Simulation summary

an O vacancy with added H near the interface of orthorhombic Hf0.5Zr0.5O2(100) on amorphous SiO2 (in o-Hf0.5Zr0.5O2, 0.3 Å away from interface 1) was studied in HSE06 (remark: one site in one model; the passivant doesn't stay bonded at the defect; includes a wider rearrangement of the stack; its depth differs with its charge; not checked against measurements), where its binding energy (positive if bound) relative to interstitial H 2.8 Å into the amorphous SiO2 (Fermi level at the VBM of orthorhombic Hf0.5Zr0.5O2) equals 0.74 eV and its binding energy (positive if bound) relative to interstitial H 2.8 Å into the amorphous SiO2 (Fermi level at mid-gap of orthorhombic Hf0.5Zr0.5O2) equals 0.74 eV.